At the PBEsol level, ordered In0.75Ga0.25P0.25As0.75 (Pm) (biaxially strained by +1.2% in the (100) plane) shows a length of lattice vector a of 5.855 angstrom, a cell parameter along the b axis of 4.240 angstrom, a cell parameter along the c axis of 16.98 angstrom, a ρ of 5.279 g/cm^3, a mean nearest-neighbour distance of 2.525 angstrom and a d_min(In–first shell) of 2.543 angstrom.